Calculated properties

| compound | space group | case | method | computed occupied-unoccupied gap [eV] |
|---|---|---|---|---|
| ordered In0.5Al0.5P | No. 8 | neutral P-on-In antisite (site 1 of 3), 36-atom host supercell | evGW@r2SCAN | 1.146 |